Simulation summary

Q: What does DFT-PBEsol give for diffusion of the pair of substitutional Nb and a vacancy on Al sites along the Σ3 (111)[1-10] symmetric tilt grain boundary in CsCl-type IrAl (remark: not checked against measurements)?
A: The E_seg relative to the same defect in bulk IrAl (negative = bound) is -0.52 eV.